Compound & Symmetry & Case & Theory & Remark & Surface energy σ [J/m^2] \\
\hline
(110) tetragonal arsenic(V) chloride surface & P4/nmm, no. 129 & - & r2SCAN+rVV10 & perhaps lowered by a distortion & 0.15 \\
(10-10) hexagonal Ni$_3$ScH surface & P6$_3$/mmc, no. 194 & spin-paired calculation & DFT-r2SCAN & - & 1.87 \\
(010) monoclinic ordered Hg$_{0.5}$Cd$_{0.5}$O surface & C2/m, no. 12 & - & r2SCAN+rVV10 & - & 0.97 \\
W3MnCo4B4 & Pm & (10-2) surface & DFT-r2SCAN & - & 3.45 \\
(20-1) monoclinic Si$_2$B$_{11}$P surface & Cm, no. 8 & - & DFT-r2SCAN & may be polar & 2.85 \\
BiRuO4 & C2 & (100) surface & r2SCAN+rVV10 & perhaps lowered by a distortion & 0.93 \\
(110) cubic AlIrZrMg surface & F-43m, no. 216 & - & DFT-r2SCAN & - & 1.73 \\
(130) orthorhombic Fe$_4$ErSi$_2$ surface & Pnnm, no. 58 & - & DFT-r2SCAN & - & 1.96 \\